DFT results

BiCuOS (space group No. 129) / HSE06+D3 / mean atomic volume 15.2 A^3/atom